DFT results

| Crystal | Symmetry | Method | Result |
|---|---|---|---|
| Pb1 Rb1 Sc1 | P4/nmm | r2SCAN meta-GGA | electron density of states mass 4.5 m_e; effective density of conduction states at 300 K 2.4e+20 per cm³; distance to the next conduction band 0.42 eV; hole mass 2.3 m_e; hole density of states mass 5.7 m_e; effective density of valence states at 300 K 3.4e+20 per cm³ |
| C28H28N2O8 | P-1 | r2SCAN+rVV10 | energy above hull 187 meV/atom; cohesive energy 5.03 eV/atom; density 1.43 g/cm³ |
| C$_{11}$H$_{13}$N$_{3}$O$_{3}$ | P$\bar{1}$ | r2SCAN+rVV10 shifted to the HSE06 gap | onset of direct absorption at 1 per μm 5.01 eV; calculated onset above band gap 0.00 eV; onset of direct absorption at 10 per μm 5.48 eV; direct absorption at 589 nm 0.00 per μm; efficiency of an ideal solar cell 0.5 μm thick by direct absorption 0.0 % |
| Au1 Ba2 S5 Zr1 | Cmc2$_{1}$ | r2SCAN+rVV10 | elastic constant (C11) 113 GPa; elastic constant (C12) 32.4 GPa; elastic constant (C13) 40.2 GPa; elastic constant (C22) 50.8 GPa; elastic constant (C23) 40.8 GPa; elastic constant (C33) 83.9 GPa |
| Tutton salt Tl$_{2}$Cu(SeO$_{4}$)$_{2}$·6H$_{2}$O | - | r2SCAN+U | mean Bader charge (Tl) 0.85 e; mean Bader charge (Cu) 1.35 e; mean Bader charge (H) 0.64 e; mean Bader charge (Se) 2.94 e; mean Bader charge (O) -1.19 e |
| Eu1 F1 Na1 Nb1 O6 Ti1 | Imma | r2SCAN meta-GGA | formation energy -3.14 eV/atom |
| BaNiUS3 | Cmcm | r2SCAN meta-GGA | formation energy -1.78 eV/atom |
| In2 Mn1 S6 Ti2 | C2/m | r2SCAN meta-GGA | volume 21.6 Å³/atom |
| Ba2 N2 Rh1 | I4/mmm | r2SCAN meta-GGA | plasma frequency 1.33 eV; rms Fermi velocity 1.49 ×10⁵ m/s; resistivity times mean free path 47.4 ×10⁻¹⁶ Ω m²; lowest plasma frequency 1.28 eV; highest plasma frequency 1.43 eV; resistivity times mean free path along best axis 44.9 ×10⁻¹⁶ Ω m² |
| Mo1 S3 Ti1 | P2$_{1}$/m | r2SCAN meta-GGA | colour CIELAB (L*) 65; colour CIELAB (a*) 0.00; colour CIELAB (b*) -2; colour CIELAB (C*) 2 |
| C3 Mn1 N3 Na1 | R$\bar{3}$ | r2SCAN meta-GGA | elastic constant (C15) 2.5 GPa |
| C$_{10}$H$_{22}$O$_{4}$SeSn$_{2}$ | P$\bar{1}$ | r2SCAN+rVV10 shifted to the HSE06 gap | onset of direct absorption at 1 per μm 5.00 eV; calculated onset above band gap 0.01 eV; onset of direct absorption at 10 per μm 6.33 eV; direct absorption at 589 nm 0.00 per μm; efficiency of an ideal solar cell 0.5 μm thick by direct absorption 0.0 % |
| La2 Pd3 Sb1 | P6$_{3}$/mmc | r2SCAN meta-GGA | unscreened plasma energy of free electrons 2.12 eV; least unscreened plasma energy over polarisations 0.50 eV; lowest plasmon 10.77 eV; sunlight absorbed by an opaque piece 49 %; daylight through a 10 nm film 19 %; width of hyperbolic range 0.10 eV |
| Co2 Ga2 La1 | I4/mmm | r2SCAN meta-GGA | reflectance (450 nm) 43 %; reflectance (550 nm) 53 %; reflectance (633 nm) 62 %; reflectance (650 nm) 63 % |
| Ga1 Hf1 Rh2 | Fm$\bar{3}$m | r2SCAN meta-GGA | reflectance (450 nm) 40 %; reflectance (550 nm) 44 %; reflectance (633 nm) 46 %; reflectance (650 nm) 46 % |
| Dy5 Tl3 | I4/mcm | r2SCAN meta-GGA | mean Bader charge (Dy) 1.27 e; mean Bader charge (Tl) -2.07 e |